HSE06+D3(BJ) gives a sheet of Zr2TaS6 in C2/m (1 layer) (remark: doubtful) a workfunction of 5.25 eV.